Calculated properties

Task: estimate the LAK on r2SCAN geometries result for an H atom (neighbours Zn at 1.71 Å (which has 3 O), Zn at 1.75 Å (3 O), In at 2.30 Å (2 O); nearest O at 2.82 and 2.95 Å) at an O vacancy holding one H (charge 0; as H on metal; the missing O was bonded to 1 In and 2 Zn; nearest metals Zn at 1.8 Å, Zn at 1.9 Å, In at 2.5 Å, Zn at 2.8 Å and In at 3.0 Å) in In-Ga-Zn oxide (amorphous, 1:1:4 metal atomic ratio) (remark: not checked against measurements; a learned potential made the glass; this form is never the stable one in HSE06).
Answer: isotropic hyperfine coupling a_iso(¹H) 94 MHz, ¹H A-tensor principal value (smallest by absolute value) 90.0 MHz, A_mid(¹H) (hyperfine principal value of intermediate magnitude) 91.0 MHz and largest-magnitude eigenvalue of the ¹H hyperfine matrix 100 MHz

Task: estimate the TASK on r2SCAN+rVV10 geometries result for substitutionally Cl-doped HfS₂ (P-3m1, 1.04% of S sites, 3.1×10²⁰ cm⁻³) (bulk layered crystal, periodic array of neutral dopants, at the undoped r2SCAN+rVV10 lattice, no spin-orbit coupling) (remark: not checked against measurements).
Answer: energy shift on doping of the lowest component of the split conduction band minimum -0.036 eV, spectral weight of the lowest level of the split conduction band edge 80 %, E(2nd-lowest split CBM level, doped) − E_CBM(undoped) 0.095 eV and unfolded spectral weight of the second-lowest component of the split conduction band minimum 19 %

Q: What does PBEsol + non-self-consistent spin-orbit coupling on rescaled r2SCAN geometries give for a free-standing 0.35 nm thick (111) film of AuAl2 (Fm-3m) (3 atomic layers, both faces Al-terminated and cut 0.87 Å above the next Au layer, 300 K, current along [1-21]) (remark: not checked against measurements)?
A: The conductance per unit width in the ballistic limit is 4.42 G₀/nm, the ballistic conductance per unit cross-sectional area is 0.989 ×10¹⁵ S/m², the ratio of ballistic conductance per cross-sectional area to that of the bulk is 1.43 and the conductivity normalised by its bulk value at the same constant τ is 1.51.

Task: estimate the DD-PBE0 on HSE06 geometries result for a Mn_Ga center in beta-Ga₂O₃ (C2/m) (charge -1, spin 5/2, on the Ga site with 6 O at a mean 2.00 Å, about Cs symmetry, nucleus: Mn with 6 O at 2.06 to 2.25 Å, part of the defect and with the most spin) (remark: not checked against measurements).
Answer: CQ(⁵⁵Mn) 25.4 MHz